{"formula": "Ag1 Cu1 O2", "sg": "P63/mmc, No. 194", "case": "copper-site zinc, on 1 of 8 sublattice sites", "xc": "PBEsol+DMFT", "largest long-lived d-shell local moment in the paramagnetic state [Bohr magnetons]": 0.601, "largest instantaneous d-electron local moment [Bohr magnetons]": 0.993}
{"formula": "HfCrFeAl", "sg": "F-43m", "case": "Zn substituting for Fe, 1 in 8", "xc": "PBEsol+DMFT", "largest long-lived d-shell local moment in the paramagnetic state [Bohr magnetons]": 2.987, "largest instantaneous d-electron local moment [Bohr magnetons]": 3.317}
{"formula": "2H-BaNiO3", "case": "nickel-site silicon, on 1 of 6 sublattice sites", "xc": "PBEsol+DMFT", "largest long-lived d-shell local moment in the paramagnetic state [Bohr magnetons]": 0.058, "largest instantaneous d-electron local moment [Bohr magnetons]": 1.176}
{"formula": "Zr3Fe2Ir", "sg": "P4/mmm", "case": "(110) surface, 9.0 Å film", "xc": "PBEsol+DMFT", "largest long-lived d-shell local moment in the paramagnetic state [Bohr magnetons]": 0.929, "largest instantaneous d-electron local moment [Bohr magnetons]": 1.990, "QP mass enhancement": 1.784}
{"formula": "(10-10)-oriented Mn2 O6 Ti1 surface", "sg": "P-31m, No. 162", "case": "16.5 Å thick layer", "xc": "PBEsol+DMFT", "remark": "not the ground state", "largest long-lived d-shell local moment in the paramagnetic state [Bohr magnetons]": 2.893, "largest instantaneous d-electron local moment [Bohr magnetons]": 3.103}
{"formula": "Al3 Ti1", "sg": "I4/mmm, No. 139", "xc": "PBEsol+DMFT", "largest long-lived d-shell local moment in the paramagnetic state [Bohr magnetons]": 0.143, "largest instantaneous d-electron local moment [Bohr magnetons]": 1.668}
{"formula": "Au3 V1", "sg": "I4/mmm, No. 139", "case": "neutral missing vanadium atom, supercell of 32 atoms", "xc": "PBEsol+DMFT", "largest long-lived d-shell local moment in the paramagnetic state [Bohr magnetons]": 3.100, "largest instantaneous d-electron local moment [Bohr magnetons]": 3.318}
{"formula": "(0001)-oriented Mn surface", "sg": "P63/mmc, No. 194", "case": "5.9 Å thick layer", "xc": "PBEsol+DMFT", "largest long-lived d-shell local moment in the paramagnetic state [Bohr magnetons]": 1.190, "largest instantaneous d-electron local moment [Bohr magnetons]": 2.444, "QP mass enhancement": 2.331}
{"formula": "Ge1 Ni2", "sg": "P63/mmc, No. 194", "xc": "PBEsol+DMFT", "largest long-lived d-shell local moment in the paramagnetic state [Bohr magnetons]": 0.080, "largest instantaneous d-electron local moment [Bohr magnetons]": 0.994}
{"formula": "Ta2NiSi2", "sg": "C2/m", "xc": "PBEsol+DMFT", "largest long-lived d-shell local moment in the paramagnetic state [Bohr magnetons]": 0.033, "largest instantaneous d-electron local moment [Bohr magnetons]": 0.973, "QP mass enhancement": 1.041}
{"formula": "Fe3 Si1 Y2", "sg": "P63/mmc, No. 194", "xc": "PBEsol+DMFT", "largest long-lived d-shell local moment in the paramagnetic state [Bohr magnetons]": 1.179, "largest instantaneous d-electron local moment [Bohr magnetons]": 2.075}
{"formula": "Al3 Co4 Sc1", "sg": "P4/mmm, No. 123", "case": "neutral missing scandium atom, supercell of 32 atoms", "xc": "PBEsol+DMFT", "largest long-lived d-shell local moment in the paramagnetic state [Bohr magnetons]": 0.106, "largest instantaneous d-electron local moment [Bohr magnetons]": 1.364}
{"formula": "Cu4 Sn1 Sr1", "sg": "F-43m, No. 216", "case": "copper-site iron, on 1 of 16 sublattice sites", "xc": "PBEsol+DMFT", "largest long-lived d-shell local moment in the paramagnetic state [Bohr magnetons]": 2.727, "largest instantaneous d-electron local moment [Bohr magnetons]": 2.820}
{"formula": "Mn2 N1 Ru1 Zn1", "sg": "P4/mmm, No. 123", "xc": "PBEsol+DMFT", "largest long-lived d-shell local moment in the paramagnetic state [Bohr magnetons]": 2.934, "largest instantaneous d-electron local moment [Bohr magnetons]": 3.242}
{"formula": "Co3 Ga2 Y1", "sg": "P6/mmm, No. 191", "case": "yttrium-site lanthanum (6-fold site), on 1 of 6 sublattice sites", "xc": "PBEsol+DMFT", "largest long-lived d-shell local moment in the paramagnetic state [Bohr magnetons]": 0.763, "largest instantaneous d-electron local moment [Bohr magnetons]": 1.579}
{"formula": "Co8 In1", "sg": "I4/mmm, No. 139", "xc": "PBEsol+DMFT", "largest long-lived d-shell local moment in the paramagnetic state [Bohr magnetons]": 0.826, "largest instantaneous d-electron local moment [Bohr magnetons]": 1.605, "QP mass enhancement": 2.294}